{"formula": "Si3Ti13", "sg": "Pmm2", "xc": "mBEEF", "density of states within about 0.4 eV of the Fermi level [states/eV per atom]": 0.992}
{"formula": "TaNiTe2", "sg": "Pmna", "xc": "HSE06 hybrid DFT", "density of states within about 0.4 eV of the Fermi level [states/eV per atom]": 0.331}
{"formula": "Ge2Hf", "sg": "C2/c", "case": "Sn-on-Ge substitution (8-fold site), 1 of 20 replaced", "xc": "r2SCAN meta-GGA", "density of states within about 0.4 eV of the Fermi level [states/eV per atom]": 0.269}
{"formula": "AlCu2Ni3", "sg": "P-3", "xc": "HSE06 hybrid DFT", "density of states within about 0.4 eV of the Fermi level [states/eV per atom]": 0.435}
{"formula": "LaRh6Ge4", "sg": "P-6m2", "case": "neutral N interstitial, 33-atom cell", "xc": "GGA-PBEsol", "density of states within about 0.4 eV of the Fermi level [states/eV per atom]": 0.424}
{"formula": "Fe3MnNi4", "sg": "P2/m", "case": "neutral Fe vacancy (next to 3 Fe, 1 Mn and 8 Ni), 32 atoms/cell", "xc": "HSE06 hybrid DFT", "density of states within about 0.4 eV of the Fermi level [states/eV per atom]": 0.342, "spin polarisation near the Fermi level [%]": -37.51, "net spin moment of the cell [μB]": 58.91, "largest spin moment on one atom [μB]": 3.894}
{"formula": "L12 Pd3Ti", "case": "W-on-Ti substitution, 1 of 8 replaced", "xc": "AM05", "density of states within about 0.4 eV of the Fermi level [states/eV per atom]": 1.117}
{"formula": "CoRh2W", "sg": "Amm2", "case": "Al-on-Co substitution, 1 of 8 replaced", "xc": "r2SCAN meta-GGA", "density of states within about 0.4 eV of the Fermi level [states/eV per atom]": 0.576, "spin polarisation near the Fermi level [%]": 5.79, "net spin moment of the cell [μB]": 8.489, "largest spin moment on one atom [μB]": 1.560}
{"formula": "GeSi2Sn", "sg": "R3m", "xc": "GGA-PBEsol", "density of states within about 0.4 eV of the Fermi level [states/eV per atom]": 0.068}
{"formula": "Cu8S4SeTe3", "sg": "P1", "xc": "r2SCAN meta-GGA", "density of states within about 0.4 eV of the Fermi level [states/eV per atom]": 0.251}
{"formula": "La2Au4Ga3Al", "sg": "C222", "case": "Zn substituting for Au (site 2 of 3), 1 in 12", "xc": "vdW-DF-cx", "density of states within about 0.4 eV of the Fermi level [states/eV per atom]": 0.497}
{"formula": "Ir2Rh7", "sg": "P-31m", "xc": "HSEsol", "density of states within about 0.4 eV of the Fermi level [states/eV per atom]": 0.894}
{"formula": "CSnTi3", "sg": "Cmcm", "case": "neutral C vacancy, 30 atoms/cell", "xc": "r2SCAN+rVV10", "density of states within about 0.4 eV of the Fermi level [states/eV per atom]": 0.742}
{"formula": "As3Sb3Sc10", "sg": "P-62m", "xc": "r2SCAN+SOC", "density of states within about 0.4 eV of the Fermi level [states/eV per atom]": 0.745}
{"formula": "Mg5InY8Ga2", "sg": "Cmmm", "case": "close pair", "xc": "r2SCAN meta-GGA", "density of states within about 0.4 eV of the Fermi level [states/eV per atom]": 0.741, "interaction energy of the pair (negative for attraction) [eV]": 0.138}
{"formula": "Al2Mg3Pt3", "sg": "P63/mcm", "case": "neutral Al vacancy, 32 atoms/cell", "xc": "GGA-PBEsol", "density of states within about 0.4 eV of the Fermi level [states/eV per atom]": 0.403}
{"formula": "AlPd14V", "sg": "P4/mmm", "case": "neutral vanadium antisite on the Pd site (site 4 of 5), 32 atoms/cell", "xc": "GGA-PBEsol", "density of states within about 0.4 eV of the Fermi level [states/eV per atom]": 1.033, "spin polarisation near the Fermi level [%]": 1.44, "net spin moment of the cell [μB]": 0.453, "largest spin moment on one atom [μB]": 0.576}
{"formula": "CaFe6Ge6", "sg": "P6/mmm", "case": "Mo-on-Fe substitution, 1 of 18 replaced", "xc": "GGA-PBEsol", "remark": "doubtful", "density of states within about 0.4 eV of the Fermi level [states/eV per atom]": 0.703, "spin polarisation near the Fermi level [%]": 9.89, "net spin moment of the cell [μB]": 0.393, "largest spin moment on one atom [μB]": 1.788}
{"formula": "Fe3O4", "sg": "I41/amd", "case": "Si-on-Fe substitution (4-fold site), 1 of 12 replaced", "xc": "r2SCAN meta-GGA", "remark": "doubtful: two programs disagree under PBEsol", "density of states within about 0.4 eV of the Fermi level [states/eV per atom]": 0.438}
{"formula": "HfMoSi", "sg": "Pnma", "xc": "GGA-PBEsol", "density of states within about 0.4 eV of the Fermi level [states/eV per atom]": 0.451}
{"formula": "MoNb2Se8W", "sg": "P1", "xc": "r2SCAN+rVV10", "density of states within about 0.4 eV of the Fermi level [states/eV per atom]": 0.482}
{"formula": "Ge2Ni2PdRh", "sg": "P4mm", "case": "neutral Pd antisite on the Ge site (next to 4 Ni, 4 Pd and 1 Rh), 24 atoms/cell", "xc": "r2SCAN meta-GGA", "density of states within about 0.4 eV of the Fermi level [states/eV per atom]": 0.690}
{"formula": "Cu3Au-type InNi3", "case": "Mn-on-Ni substitution, x_Mn = 16.7%", "xc": "rMS-RPBEl", "density of states within about 0.4 eV of the Fermi level [states/eV per atom]": 0.593, "spin polarisation near the Fermi level [%]": -32.61, "net spin moment of the cell [μB]": 5.393, "largest spin moment on one atom [μB]": 3.807}
{"formula": "BiPt2Sb", "sg": "P-6m2", "case": "neutral Bi vacancy, 32 atoms/cell", "xc": "r2SCAN meta-GGA", "density of states within about 0.4 eV of the Fermi level [states/eV per atom]": 0.492}